{"formula": "RhAl (CsCl prototype), Σ3 (112)[1-10] symmetric tilt grain boundary, Mo on Rh site", "case": "lowest-energy site, one solute atom per 0.87 nm²", "xc": "DFT (r2SCAN)", "shortest Mo-Al distance from the solute [Å]": 2.56, "shortest Mo-Rh distance from the solute [Å]": 2.99, "Bader charge of the Mo solute [e]": -1.91, "Hirshfeld magnetic moment of the Mo solute [μB]": 0.00, "Voronoi volume of the Mo solute [Å³]": 14.3}